Within GGA-PBEsol, MgPbSSe (R3m) (+2.4% strain along the [0001] axis, no transverse cell relaxation) is found to have an average distance from each atom to its closest neighbor of 2.781 Å, a minimum first-shell distance around Pb of 3.012 Å and a distance from lead to the furthest atom in its first coordination sphere of 3.015 Å.
Within r²SCAN, Y₈ON (C2) (ε_biax = +3% in the (010) plane, all other strains zero) is found to have an average distance from each atom to its closest neighbor of 2.208 Å, a minimum first-shell distance around N of 2.206 Å and a distance from nitrogen to the furthest atom in its first coordination sphere of 2.206 Å.